Simulation summary

Formula	Symmetry	Case	Theory	Result	experiment
Cs4NiAl3O8	P-4	-	DFT (r2SCAN)	calculated density 4.86 g/cc; cohesive energy (E_coh) 4.91 eV per atom	-
Li2RhAs	F-43m	-	DFT (r2SCAN)	calculated density 6.12 g/cc; signed distance to the hull of all other phases (positive above) 109 meV atom⁻¹; cohesive energy (E_coh) 3.45 eV per atom; DOS(E_F) 0.48 per eV per atom	-
CuNiO2	P4/mmm	-	r2SCAN+U	calculated density 6.99 g/cc; signed distance to the hull of all other phases (positive above) 96 meV atom⁻¹; DOS(E_F) 0.35 per eV per atom	-
LuHf2TaO8	P2	-	DFT (r2SCAN)	calculated density 9.44 g/cc; cohesive energy (E_coh) 7.61 eV per atom	-
SrHgHf2O6	Imm2	-	r2SCAN+rVV10	calculated density 9.33 g/cc; signed distance to the hull of all other phases (positive above) 58 meV atom⁻¹; cohesive energy (E_coh) 6.37 eV per atom	-
IrAsI	P-3m1	-	r2SCAN+D4	calculated density 9.04 g/cc; signed distance to the hull of all other phases (positive above) 148 meV atom⁻¹	-
MgFe6Ge4	R-3m	-	DFT (PBE)	calculated density 7.40 g/cc; signed distance to the hull of all other phases (positive above) 35 meV atom⁻¹; cohesive energy (E_coh) 4.28 eV per atom; DOS(E_F) 0.85 per eV per atom	-
EuGe2	P-3m1	-	DFT (r2SCAN)	calculated density 6.91 g/cc; signed distance to the hull of all other phases (positive above) -17 meV atom⁻¹; cohesive energy (E_coh) 3.92 eV per atom; DOS(E_F) 0.27 per eV per atom	density = 6.67 g/cm³ (hexagonal, EuGe2 type, pycnometry)
NaFePdF6	R3	-	r2SCAN+rVV10	calculated density 4.07 g/cc; signed distance to the hull of all other phases (positive above) 32 meV atom⁻¹; cohesive energy (E_coh) 4.06 eV per atom	-
EuTl	Pm-3m	-	DFT (r2SCAN)	calculated density 9.53 g/cc; signed distance to the hull of all other phases (positive above) -97 meV atom⁻¹; cohesive energy (E_coh) 2.66 eV per atom; DOS(E_F) 0.83 per eV per atom	-
SrLaTiO4	Cmcm	-	DFT (r2SCAN)	calculated density 5.82 g/cc; signed distance to the hull of all other phases (positive above) 34 meV atom⁻¹; cohesive energy (E_coh) 6.48 eV per atom; DOS(E_F) 0.26 per eV per atom	-
EuTaO2N	P4/mmm	-	DFT (r2SCAN)	calculated density 9.64 g/cc; signed distance to the hull of all other phases (positive above) 78 meV atom⁻¹; cohesive energy (E_coh) 6.72 eV per atom; DOS(E_F) 0.24 per eV per atom	-
BePO2F3	Ima2	-	DFT (r2SCAN)	calculated density 2.19 g/cc; cohesive energy (E_coh) 5.13 eV per atom	-
Tl2AgGaF6	R3	-	DFT (r2SCAN)	calculated density 6.99 g/cc; signed distance to the hull of all other phases (positive above) 49 meV atom⁻¹; cohesive energy (E_coh) 3.70 eV per atom	-
CaCo3Ge2	P6/mmm	-	DFT (r2SCAN)	calculated density 6.92 g/cc; cohesive energy (E_coh) 4.17 eV per atom	-
Ba4PtN2	P2/m	-	r2SCAN+rVV10	calculated density 6.26 g/cc; cohesive energy (E_coh) 4.17 eV per atom; DOS(E_F) 0.077 per eV per atom	-
ReCoBe4	F-43m	-	DFT (PBE)	calculated density 8.49 g/cc; signed distance to the hull of all other phases (positive above) 128 meV atom⁻¹; cohesive energy (E_coh) 4.82 eV per atom; DOS(E_F) 0.61 per eV per atom	-
alpha-MnTe	P63/mmc	-	r2SCAN+rVV10	calculated density 6.30 g/cc; cohesive energy (E_coh) 3.54 eV per atom	density = 6 g/cm³ (hexagonal, 298 K), cohesive energy = 585 kJ/mol (heats of formation)
Ba3CdTe4	I-43m	-	DFT (PBE)	calculated density 5.81 g/cc; signed distance to the hull of all other phases (positive above) 96 meV atom⁻¹; cohesive energy (E_coh) 3.39 eV per atom	-
CoV3O6	P1	-	r2SCAN+U	calculated density 5.08 g/cc; signed distance to the hull of all other phases (positive above) 31 meV atom⁻¹	-
Mn2Fe2GeP	P-6	-	DFT (r2SCAN)	calculated density 7.37 g/cc; cohesive energy (E_coh) 4.18 eV per atom; DOS(E_F) 0.336 per eV per atom	-
CoMnF4	Cm	-	r2SCAN+U	calculated density 4.23 g/cc	-
Sc2Cr4Al3C3	C2/m	NM calculation	DFT (r2SCAN)	calculated density 4.62 g/cc; cohesive energy (E_coh) 4.99 eV per atom; DOS(E_F) 0.838 per eV per atom	-
BaHfF6	P42/mcm	-	DFT (r2SCAN)	calculated density 5.25 g/cc; signed distance to the hull of all other phases (positive above) 46 meV atom⁻¹; cohesive energy (E_coh) 5.85 eV per atom	-